Computed values

Compound  Symmetry  Functional  Result
C11H13N5O5  P1  r2SCAN+rVV10  me* (2° from [100]) 2.0 m_0; effective electron mass along a direction 10° from [010] 32 m_0
LiCa2Br5 (lithium calcium bromide)  Cmcm  r2SCAN+rVV10  electron effective mass along the b axis 1.1 m_0; electron effective mass along a 1.2 m_0; electron effective mass along the c axis 2.1 m_0